Q: What does revPBE give for MgZn3Te4 (space group P-43m) (remark: doubtful: it includes the strain energy of another functional's geometry)?
A: The energy of mixing from MgTe and ZnTe in the F-43m structure is 17.57 meV/atom.

Task: estimate the DFT (PBEsol) result for ordered Mg0.75Zn0.25Te (space group P-43m) (remark: doubtful: it includes the strain energy of another functional's geometry).
Answer: energy of mixing from MgTe and ZnTe in the F-43m structure 13.87 meV/atom